Calculated properties

According to DFT (PBE), CuGa2Al3O8 (P1) has a hole mass (harmonic mean over directions) of 5.686 m_e.